Computed values

optB88-vdW//r2SCAN+rVV10 gives the reaction OH* + benzotriazole → C6H4N3* + H2O on amorphous SiO2 film surface with an areal OH density of 4.1/nm² (1.45 nm² cell) (remark: r2SCAN+rVV10 missed its lab check on barriers; one patch of a glass that a learned potential made; the slab has a lower form) an activation barrier (from the adsorbed state) of 1.41 eV and a transition-state energy (relative to the separated reactants) of -0.25 eV.